DFT results

* ZnIr2Zr in Fm-3m: mBEEF electronic DOS in a window of about ±0.4 eV centered on the Fermi energy 0.206 states/eV per atom
* Zr2VAl3 in R-3m: LDA electronic DOS in a window of about ±0.4 eV centered on the Fermi energy 0.893 states/eV per atom
* Mg3Sc6O in R-3m, neutral Mg-on-Sc antisite (site 1 of 2), 40-atom cell: r²SCAN electronic DOS in a window of about ±0.4 eV centered on the Fermi energy 1.199 states/eV per atom
* Al5Pt11 in P2/m, point defect Vac_Pt^{0} (site 5 of 7), 32-site supercell: mBEEF electronic DOS in a window of about ±0.4 eV centered on the Fermi energy 0.357 states/eV per atom
* Al2Pd in Fm-3m: r²SCAN (remark: doubtful) electronic DOS in a window of about ±0.4 eV centered on the Fermi energy 0.330 states/eV per atom
* Al4Ga3ZnLa2 in P-4m2, point defect Sn_Ga (5-fold site), 1 out of 12: HSE06 electronic DOS in a window of about ±0.4 eV centered on the Fermi energy 0.346 states/eV per atom
* Au3Pt in P-6m2, point defect Pd_Pt, 1 out of 9: HSE06 (remark: doubtful) electronic DOS in a window of about ±0.4 eV centered on the Fermi energy 0.348 states/eV per atom
* Al3Ru6NbTi2 in P-3m1: PBEsol electronic DOS in a window of about ±0.4 eV centered on the Fermi energy 0.679 states/eV per atom
* RhCu2Se4 in P2/m: PBEsol electronic DOS in a window of about ±0.4 eV centered on the Fermi energy 0.386 states/eV per atom
* SrLaPt2P2 in P-3m1, neutral Pt vacancy, 24-atom cell: r²SCAN electronic DOS in a window of about ±0.4 eV centered on the Fermi energy 0.270 states/eV per atom
* Ga4Ag2PdBa in R-3m, point defect Li_Pd, 1 out of 4: HISS electronic DOS in a window of about ±0.4 eV centered on the Fermi energy 0.307 states/eV per atom
* SnNb5Ge2 in Fmmm, point defect Vac_Ge^{0} (site 1 of 2), 32-site supercell: PBEsol electronic DOS in a window of about ±0.4 eV centered on the Fermi energy 0.496 states/eV per atom
* Fe3Co in C2/m, Ni substituting for Fe (site 2 of 3), 1 in 24: r²SCAN electronic DOS in a window of about ±0.4 eV centered on the Fermi energy 0.471 states/eV per atom, spin polarization P close to the Fermi level -44.52 %, total spin moment ms of the cell 76.93 μB, largest local magnetic moment (spin contribution) 2.876 μB
* Al3Ni2IrY3 in P-62m: r²SCAN electronic DOS in a window of about ±0.4 eV centered on the Fermi energy 0.746 states/eV per atom
* MoTiW2Si4 in Pmm2, point defect Vac_Si^{0} (next to 4 Mo, 6 Si and 2 W), 32-site supercell: HISS electronic DOS in a window of about ±0.4 eV centered on the Fermi energy 0.350 states/eV per atom
* Ti5Cu2Al3 in P-1, neutral Ti-on-Al antisite (next to 3 Al, 1 Cu and 8 Ti), 30-atom cell: HSE06 electronic DOS in a window of about ±0.4 eV centered on the Fermi energy 0.656 states/eV per atom
* AgCu2Zn3 in P4/mmm, neutral Cu vacancy, 24-atom cell: HSE06 electronic DOS in a window of about ±0.4 eV centered on the Fermi energy 0.217 states/eV per atom
* AlCr4V in F-43m, point defect W_Cr, 1 out of 16: vdW-DF-cx electronic DOS in a window of about ±0.4 eV centered on the Fermi energy 0.639 states/eV per atom
* L10 IrV, point defect Zn_V, 1 out of 16: r²SCAN electronic DOS in a window of about ±0.4 eV centered on the Fermi energy 0.990 states/eV per atom
* niobium(II) oxide in Pm-3m, point defect W_Nb, 8.33% W doping: BEEF-vdW electronic DOS in a window of about ±0.4 eV centered on the Fermi energy 0.459 states/eV per atom
* MoTaS3Se in P3m1, point defect Mo_S^{0} (site 3 of 6), 36-site supercell: r2SCAN-L electronic DOS in a window of about ±0.4 eV centered on the Fermi energy 0.396 states/eV per atom
* Os2FeZrB2 in Cmmm: r²SCAN electronic DOS in a window of about ±0.4 eV centered on the Fermi energy 0.471 states/eV per atom, spin polarization P close to the Fermi level -20.46 %, largest local magnetic moment (spin contribution) 2.195 μB
* Ru4Zn2SnGe in P4/mmm, neutral Zn-on-Ge antisite, 32-atom cell: HSE06 electronic DOS in a window of about ±0.4 eV centered on the Fermi energy 0.798 states/eV per atom
* NiMoTiHf in F-43m, point defect Vac_Hf^{0}, 32-site supercell: SOGGA electronic DOS in a window of about ±0.4 eV centered on the Fermi energy 0.844 states/eV per atom